First-principles data

compound; space group; case; experiment; theory; remark; net spin moment [μB per atom]
Cu2GaMnSe4; No. 40; -; -; HSE06 hybrid DFT; not the ground state; 0.6
EuRh2; Fd-3m; -; -; BEEF-vdW; -; 2.1
Hf3Co4Al; No. 166; -; -; HSE06 hybrid DFT; -; 0.4
RuCo3Ni3; R3m; +1.5% biaxial strain in the (0001) plane; -; r2SCAN meta-GGA; -; 1.2
VOI; No. 13; -; -; optB88-vdW; -; 0.0
Gd3Co2Zn; P4/mmm; on the lattice of Lu3Co2Zn; -; HISS; -; 3.9
half-Heusler TbNiBi; -; -; -; r2SCAN meta-GGA; -; 2.0
MnGe; P213; spins parallel; "MnGe (B20, P213): saturation moment per atom = 0.95 μB (in a saturating field, 5 K, approximate; field-induced technical saturation above about 13 T, helimagnet, magnetization curves)"; DFT-LDA; -; 0.5
NiPt4Ag3; P3m1; -; -; DFT (PBEsol); doubtful; 0.2
PtNi7; No. 65; under biaxial strain of +2.4% in the (001) plane; -; DFT (PBEsol); -; 0.6
Sc4TiCd5; No. 123; under biaxial strain of +1% in the (110) plane; -; rMS-RPBEl; -; 0.1
Ti4MnSe8; C2/m; -; -; SOGGA; -; 0.3
TiFePd2; No. 139; -; -; WC; doubtful; 0.6
Pb2TiRuO6; No. 123; -; -; DFT (PBEsol); -; 0.0
Sn2VMo2Se10; No. 164; -; -; r²SCAN+rVV10; -; 0.1
Hf3VCo4; No. 123; under biaxial strain of -1% in the (001) plane; -; DFT (PBEsol); -; 0.4